First-principles data

formula & space group & method & shear modulus [GPa] & Young's modulus [GPa] \\
\hline
orthorhombic Sc$_{2}$TiN$_{3}$ & Immm, orthorhombic & DFT (r2SCAN) & 186 & 443 \\